Calculated properties

Task: estimate the band alignment in G0W0 (on r2SCAN's bands) result for orthorhombic Cs2GeAs2(010) surface (Ibam, No. 72) (remark: about 0.5 eV less on a face of like energy).
Answer: ionisation energy by G0W0 3.19 eV and electron affinity by G0W0 at the most stable face 1.21 eV

Q: What does r2SCAN+rVV10 give for hexagonal Sc4N3Br (P63/mmc, No. 194)?
A: The shear modulus is 89 GPa and the Young's modulus is 219 GPa.

Q: What does DFT (r2SCAN) give for hexagonal Zr12Ge5C8 (P-62m, No. 189)?
A: The bulk modulus is 161 GPa.

Q: What does DFT (r2SCAN) give for hexagonal cesium niobium selenide (Cs2Nb3Se6) (P63/mcm, No. 193)?
A: The shear modulus is 26 GPa and the Young's modulus is 67 GPa.

Q: What does DFT (r2SCAN) give for the (113) surface of ScPt6Zn (P4/mmm)?
A: The surface energy is 1.91 J/m².

Task: estimate the r2SCAN+rVV10 result for monoclinic lutetium telluride (Lu2Te3) (C2/m, No. 12).
Answer: calculated least direct gap 1.68 eV and calculated band gap with spin-orbit coupling 0.75 eV

Q: What does r2SCAN+rVV10 give for monoclinic Na3SbO (P21, No. 4)?
A: The magnetic moment is 0.00 μB per atom.

Task: estimate the DFT (r2SCAN) result for hexagonal intermetallic LaNiZn (P-62m, No. 189).
Answer: density 7.38 g/cm³, energy above competing phases 7 meV/atom, cohesive energy 3.70 eV/atom and states at Fermi level 0.70 per eV per atom